Calculated properties

Crystal; System; Functional; Remark; Activation barrier (from the adsorbed state) [eV]; Transition-state energy (relative to the separated reactants) [eV]; Reverse barrier (from the adsorbed products) [eV]
hydroxylated α-cristobalite SiO2(101) (single silanols, 4.9 OH/nm²); "reaction O-Si(OH)(OEt)2* + H2O → O-Si(OH)2(OEt)* + EtOH (co-reactant's ligand exchange; following O-H* + Si(OEt)4 → O-Si(OEt)3* + EtOH and then O-Si(OEt)3* + H2O → O-Si(OH)(OEt)2* + EtOH; the grafted Si is bonded to one O of the surface), simulation box cross-sectional area: 1.63 nm2"; rev-vdW-DF2//r2SCAN+rVV10; "r2SCAN+rVV10 missed its lab check on barriers; a higher saddle may lie on the way"; 1.20; 0.46; 1.11
Ge(111), with one H on each top Ge atom; "etch step (*Ge)2GeF2 + HF(g) + H2O(g) → (*Ge)GeF3 + *GeH + H2O(g) (HF breaking the Ge-Ge back bond, with H2O as the proton's relay; once the site has reacted with 1 HF), 1.25 nm² cell"; RPBE//r2SCAN+rVV10; "r2SCAN+rVV10 missed its lab check on barriers; a lower path may exist"; 2.22; 1.78; 1.42